Calculated properties

At the r2SCAN meta-GGA level, TiAl3 (Cmmm) (on the lattice of CuAl3) shows a DOS within ~0.2 eV of E_F of 0.465 states/eV per atom, a mean carrier speed at the Fermi energy of 5.145 10⁵ m/s, a free-carrier plasma energy averaged over all directions of 5.686 eV and a ρ_0λ averaged over transport directions of 10.74 10⁻¹⁶ Ω m².

At the AM05 level, fcc Ca (Fm-3m) (+2% biaxial strain in the (111) plane) shows a DOS within ~0.2 eV of E_F of 1.294 states/eV per atom, a mean carrier speed at the Fermi energy of 3.809 10⁵ m/s, a ħω_p,c of 3.724 eV, a ρ_0λ averaged over transport directions of 13.79 10⁻¹⁶ Ω m², a ρ_0λ within the basal plane of 13.31 10⁻¹⁶ Ω m² and a c-axis resistivity–mean free path product of 14.86 10⁻¹⁶ Ω m².

At the revPBE level, hexagonal TiB2 (ε = +2.4% along [1-100], all other strain components zero) shows a DOS within ~0.2 eV of E_F of 0.125 states/eV per atom.

At the DFT (PBEsol) level, K (Im-3m) shows a DOS within ~0.2 eV of E_F of 0.735 states/eV per atom, a mean carrier speed at the Fermi energy of 8.368 10⁵ m/s, a free-carrier plasma energy averaged over all directions of 4.231 eV and a ρ_0λ averaged over transport directions of 21.75 10⁻¹⁶ Ω m². Experimentally, K (Im-3m) has a plasma energy of 3.84 eV (300 K, extrapolated from infrared, Drude fit from infrared).

According to DFT-LDA, SrAg2Ge2 (I4/mmm) (on the lattice of SrAg2Si2) has a DOS within ~0.2 eV of E_F of 0.284 states/eV per atom.

At the DFT-LDA level, γ-TiCu shows a DOS within ~0.2 eV of E_F of 0.605 states/eV per atom and a mean carrier speed at the Fermi energy of 3.947 10⁵ m/s.

According to r2SCAN meta-GGA, Ta2IrCu (I4/mmm) has a DOS within ~0.2 eV of E_F of 0.719 states/eV per atom, a mean carrier speed at the Fermi energy of 4.573 10⁵ m/s, a VRH shear modulus G of 70.07 GPa, an isotropic Young's modulus in the Voigt–Reuss–Hill (VRH) scheme of 191.6 GPa, a c11 of 272.7 GPa and a c12 of 235.6 GPa.

At the r2SCAN meta-GGA level, β-Sn (#141) (+1.5% equibiaxial strain in (001)) shows a DOS within ~0.2 eV of E_F of 0.457 states/eV per atom, a mean carrier speed at the Fermi energy of 13.22 10⁵ m/s, a free-carrier plasma energy averaged over all directions of 9.001 eV, a free-carrier plasma energy in the ab plane of 9.280 eV, a ħω_p,c of 8.416 eV and a ρ_0λ averaged over transport directions of 8.755 10⁻¹⁶ Ω m².

At the DFT (PBEsol) level, Al2PSb (#160) (lattice parameters set to Al2PAs values) shows a DOS within ~0.2 eV of E_F of 0.090 states/eV per atom.

According to DFT (PBEsol), Ga3Ni2 (P-3m1) has a DOS within ~0.2 eV of E_F of 0.282 states/eV per atom, a VRH shear modulus G of 76.59 GPa, an isotropic Young's modulus in the Voigt–Reuss–Hill (VRH) scheme of 195.1 GPa, a c11 of 239.8 GPa, a c12 of 100.1 GPa and a c13 of 76.91 GPa.

According to DFT (PBEsol), B11 TiAg (#129) (+3% equibiaxial strain in (001)) has a DOS within ~0.2 eV of E_F of 0.442 states/eV per atom, a free-carrier plasma energy averaged over all directions of 4.033 eV, a free-carrier plasma energy in the ab plane of 4.483 eV, a ħω_p,c of 2.932 eV, a ρ_0λ averaged over transport directions of 19.91 10⁻¹⁶ Ω m² and a ρ_0λ within the basal plane of 16.70 10⁻¹⁶ Ω m².

At the MS2 level, CsCl-type RuSi (Pm-3m) (remark: doubtful) shows a DOS within ~0.2 eV of E_F of 0.114 states/eV per atom.

At the LDA (VWN) level, beta1-Cu3Al (+2.4% equibiaxial strain in (001)) shows a DOS within ~0.2 eV of E_F of 0.264 states/eV per atom and a mean carrier speed at the Fermi energy of 11.86 10⁵ m/s.

According to DFT (PBEsol), TiMoCu2 (#187) has a DOS within ~0.2 eV of E_F of 0.914 states/eV per atom, a free-carrier plasma energy averaged over all directions of 5.313 eV, a free-carrier plasma energy in the ab plane of 5.576 eV, a ħω_p,c of 4.743 eV, a ρ_0λ averaged over transport directions of 7.609 10⁻¹⁶ Ω m² and a ρ_0λ within the basal plane of 6.758 10⁻¹⁶ Ω m².

According to DFT (PBEsol), B2 MgSc has a DOS within ~0.2 eV of E_F of 1.236 states/eV per atom, a mean carrier speed at the Fermi energy of 3.171 10⁵ m/s, a free-carrier plasma energy averaged over all directions of 4.274 eV and a ρ_0λ averaged over transport directions of 10.02 10⁻¹⁶ Ω m².

At the DFT-LDA level, Li3In2 (#166) (strained +1.5% in shear between [1-100] and [0001]) shows a DOS within ~0.2 eV of E_F of 0.210 states/eV per atom.